Calculated properties

Calculations on La8Ir4Au (R-3m) with r²SCAN yield a wavelength of the reflectance dip of 520 nm and a reflectance R(λ_dip) of 34 %. With r²SCAN, we obtain for BaAg2SiO4 (No. 121) an electric field gradient V_zz at Ag of 13.7 ×10²¹ V/m², an EFG asymmetry parameter η at the Ag site of 0.00, an electric field gradient V_zz at Ba of -9.16 ×10²¹ V/m², an EFG asymmetry parameter η at the Ba site of 0.00, a size of the Ba NMR quadrupolar coupling C_Q of 52.3 MHz and a highest zero-field quadrupole resonance frequency of the Ba nuclei of 26.1 MHz. With r2SCAN+U, we obtain for BaCeCl5 (No. 15) an average volume per atom of 27.4 Å³ per atom. With r²SCAN, we obtain for Y2Co7 (R-3m) a ⟨V_Bader⟩(Y) of 14.5 Å³ and a ⟨V_Bader⟩(Co) of 14.4 Å³. Calculations on Nb2CS MAX phase with r²SCAN yield an electric field gradient V_zz at Nb of 1.88 ×10²¹ V/m², an EFG asymmetry parameter η at the Nb site of 0.00, a size of the Nb NMR quadrupolar coupling C_Q of 14.5 MHz, a highest zero-field quadrupole resonance frequency of the Nb nuclei of 2.42 MHz, an electric field gradient V_zz at C of 0.55 ×10²¹ V/m² and an EFG asymmetry parameter η at the C site of 0.00. With r²SCAN, we obtain for Ti5AuSb3 (No. 193) a DOS at E_F of 0.43 per eV per atom. Calculations on LiTlTeS3 (No. 63) with r²SCAN yield a computed E_gap with SO coupling of 0.00 eV. Calculations on Cu2Zn3Al (Fddd) with r²SCAN yield a volume-normalized absorption cross section of a small nanosphere in water (400–700 nm) of 11 μm²/μm³ and a volume-normalized absorption cross section of a small nanosphere in water (700–1350 nm) of 2.8 μm²/μm³. With r2SCAN+rVV10, we obtain for La6GeSb2S3 (No. 12) an average volume per atom of 29.4 Å³ per atom. Calculations on Cs2Cu3CrF12 (No. 166) with HSE yield a largest sphere-integrated Cr moment magnitude of 2.37 Bohr magnetons, a largest sphere-integrated Cu moment magnitude of 1.07 Bohr magnetons and a largest sphere-integrated F moment magnitude of 0.13 Bohr magnetons. Calculations on MgRh3B (No. 44) with r²SCAN yield a plasma energy ħω_p of 4.88 eV, a r.m.s. Fermi speed of 4.01 ×10⁵ m/s, a ρλ of 9.87 ×10⁻¹⁶ Ω m², a minimum plasma energy ħω_p of 3.21 eV, a plasma frequency along the direction where it is highest of 6.05 eV and a best-axis ρλ of 6.69 ×10⁻¹⁶ Ω m². Calculations on Hf4BiSbAs2 (P-6m2) with r²SCAN yield an electric field gradient V_zz at Bi of -7.73 ×10²¹ V/m², an EFG asymmetry parameter η at the Bi site of 0.00, a size of the Bi NMR quadrupolar coupling C_Q of 78.9 MHz, a highest zero-field quadrupole resonance frequency of the Bi nuclei of 13.1 MHz, an electric field gradient V_zz at Sb of -3.61 ×10²¹ V/m² and an EFG asymmetry parameter η at the Sb site of 0.00. With r²SCAN, we obtain for Heusler Ru2TiSi an average volume per atom of 13.2 Å³ per atom. Calculations on Y3Zn2Al9 (No. 71) with r²SCAN yield a stiffness matrix element C44 of 50.6 GPa, a stiffness matrix element C55 of 61.3 GPa and a stiffness matrix element C66 of 64.9 GPa. Calculations on C14H19CrNO2S2 (No. 2) with r2SCAN+rVV10 shifted to the HSE06 gap yield a long-wavelength index of refraction of 1.84, a clamped-ion dielectric permittivity ε(∞) of 3.40, a real refractive index (589 nm) of 1.90, a double refraction at long wavelengths of 0.077, a 589 nm birefringence of 0.096 and an Abbe number of 22. With r²SCAN, we obtain for Zr6CoSi2 (No. 189) an average volume per atom of 19.2 Å³ per atom. Calculations on Ba4PtF (No. 63) with r²SCAN yield a shear modulus G of 8.3 GPa, a tensile modulus of 21.5 GPa, a Poisson ratio of 0.30, a volumetric mass density of 4.68 g/cm³, a bulk modulus of 17.5 GPa and a universal anisotropic index of 0.94. Calculations on Pr2MgGe2 (No. 127) with r²SCAN yield a shortest Ge–Ge distance of 2.53 Å, a d_NN(Mg–Ge) of 3.00 Å and a d_NN(Pr–Ge) of 3.08 Å. With r²SCAN, we obtain for Zr5In3Se (No. 193) a CIELAB lightness of 75, an a* value of 0.00, a colour coordinate b* of 2 and a C* value in CIELAB color space of 2. With r2SCAN+U, we obtain for BaFe2Nb2(PO4)6 (P21/c) an average partial charge on barium by Bader partitioning of 1.71 e, an average partial charge on iron by Bader partitioning of 2.10 e, an average partial charge on niobium by Bader partitioning of 3.03 e, an average partial charge on phosphorus by Bader partitioning of 3.91 e and an average partial charge on oxygen by Bader partitioning of -1.48 e. Calculations on Y2Pt9Cu (P4/mmm) with r²SCAN yield an interband imaginary permittivity ε″ at 0.5 eV of 89, an interband imaginary permittivity ε″ at 0.75 eV of 59, an interband imaginary permittivity ε″ at 1 eV of 40, an interband imaginary permittivity ε″ at 1.25 eV of 26, an interband imaginary permittivity ε″ at 1.5 eV of 23 and an interband imaginary permittivity ε″ at 2 eV of 25. With r²SCAN, we obtain for ZrRuPtIn (No. 216) a CIELAB lightness of 75, an a* value of 4, a colour coordinate b* of 0.00 and a C* value in CIELAB color space of 4. With r2SCAN+rVV10, we obtain for K3LiNp2S6 (C2/m) an abs(m_spin) on Np (SOC) of 2.77 Bohr magnetons. With r²SCAN, we obtain for AgZn2F5 (Cmcm) an electric field gradient V_zz at Ag of -6.81 ×10²¹ V/m², an EFG asymmetry parameter η at the Ag site of 0.79, an electric field gradient V_zz at Zn of -1.65 ×10²¹ V/m², an EFG asymmetry parameter η at the Zn site of 0.17, a size of the Zn NMR quadrupolar coupling C_Q of 4.86 MHz and a highest zero-field quadrupole resonance frequency of the Zn nuclei of 1.45 MHz.